Calculated properties

At the PET-OMAD-S (machine-learned potential) level, orthorhombic In₂AlAs₃(1 1 0) surface (C222₁, no. 20) (5.6 Å thick film) shows a surface energy per unit area of 0.67 J m-2.
At the MACE-MPA-0 (machine-learned potential) level, trigonal Mn₆CN₂(112̄0) surface (P3̄1m, no. 162) (4.7 Å thick film) shows a surface energy per unit area of 1.75 J m-2.
At the r2SCAN+D4 level, rhombohedral Ba₅Sr₂(112̄0) surface (R3̄m, no. 166) (6.8 Å thick film) shows a surface energy per unit area of 0.36 J m-2.
At the PET-OMat-S (machine-learned potential) level, tetragonal SrMoNiP₂(1 0 0) surface (I4̄m2, no. 119) (3.9 Å thick film) shows a surface energy per unit area of 1.19 J m-2.
According to PET-OMAD-S (machine-learned potential), the (11-20) surface of Mg2LaAu4Zn (R-3m) (4.5 Å film) has a surface energy per unit area of 0.86 J m-2.
At the rev-vdW-DF2 level, orthorhombic BaMgS₂(0 0 1) surface (Pnma, no. 62) (13.8 Å thick film) (remark: doubtful: it includes the strain energy of another functional's geometry) shows a surface energy per unit area of 0.72 J m-2.
At the PET-OMAD-S (machine-learned potential) level, trigonal La₂Pd₆Zn(101̄0) surface (P3̄m1, no. 164) (9.9 Å thick film) shows a surface energy per unit area of 1.20 J m-2.
According to DFT-r2SCAN, rhombohedral CdHgO₂(112̄0) surface (R3̄m, no. 166) (5.2 Å thick film) has a surface energy per unit area of 0.59 J m-2.
At the optB88-vdW level, the (110) surface of HfTi2C2N (I4mm) (6.6 Å film) (remark: doubtful: it includes the strain energy of another functional's geometry) shows a surface energy per unit area of 1.71 J m-2.
According to vdW-DF, cubic ScIrCoIn(1 1 0) surface (F4̄3m, no. 216) (8.9 Å thick film) (remark: doubtful: it includes the strain energy of another functional's geometry) has a surface energy per unit area of 1.44 J m-2.
At the EAM (force field) level, triclinic Ta₃W₂Mo₂(0 1 0) surface (P1̄, no. 2) (11.9 Å thick film) (remark: doubtful: a label or description may not fit the structure that was computed) shows a surface energy per unit area of 2.68 J m-2.
According to DFT-r2SCAN, tetragonal HfTiGe(0 0 1) surface (I4/mmm, no. 139) (22.1 Å thick film) has a surface energy per unit area of 1.87 J m-2.
According to DFT-HSE06, trigonal HgAlSCl(112̄0) surface (P3m1, no. 156) (5.4 Å thick film) has a surface energy per unit area of 0.13 J m-2.
According to DFT-PBEsol, hexagonal Zr₂PtPdGa₂(112̄0) surface (P6̄m2, no. 187) (8.9 Å thick film) has a surface energy per unit area of 1.95 J m-2.
At the DFT-PBEsol level, monoclinic Cd₄S₃Te(0 1 0) surface (Cm, no. 8) (10.6 Å thick film) shows a surface energy per unit area of 0.29 J m-2.
At the r2SCAN+SOC level, trigonal HfZr₂TiN₄(112̄0) surface (P3m1, no. 156) (4.6 Å thick film) (remark: doubtful: it includes the strain energy of another functional's geometry) shows a surface energy per unit area of 2.57 J m-2.
At the PET-OMat-S (machine-learned potential) level, trigonal BaZn₂Bi₂(101̄1) surface (P3̄m1, no. 164) (3.6 Å thick film) shows a surface energy per unit area of 0.27 J m-2.
According to DFT-HSE06, the (110) surface of Fe2IrAl3 (P4/mmm) (8.2 Å film) (remark: doubtful: it includes the strain energy of another functional's geometry) has a surface energy per unit area of 1.49 J m-2.
According to DFT (LDA), hexagonal HfPdIn(101̄0) surface (P6̄2m, no. 189) (19.7 Å thick film) (remark: doubtful: it includes the strain energy of another functional's geometry) has a surface energy per unit area of 2.09 J m-2.
At the SOGGA level, monoclinic InSnI₃(1 1 0) surface (C2/m, no. 12) (8.6 Å thick film) (remark: doubtful: it includes the strain energy of another functional's geometry) shows a surface energy per unit area of 0.14 J m-2.
According to HSEsol+SOC, rhombohedral InAlPSb(112̄0) surface (R3m, no. 160) (4.2 Å thick film) (remark: doubtful: it includes the strain energy of another functional's geometry) has a surface energy per unit area of 0.40 J m-2.
At the DFT-r2SCAN level, monoclinic Ba₅Mg₄In₄(1 0 1) surface (C2/m, no. 12) (4.7 Å thick film) shows a surface energy per unit area of 0.51 J m-2.
According to DFT-r2SCAN, orthorhombic Ba₆Au₂Al(1 0 0) surface (Fmmm, no. 69) (8.5 Å thick film) has a surface energy per unit area of 0.41 J m-2.
At the PET-MAD-S 1.6 (machine-learned potential) level, the (100) surface of LaRu2GeSi (I4mm) (6.3 Å film) shows a surface energy per unit area of 1.98 J m-2.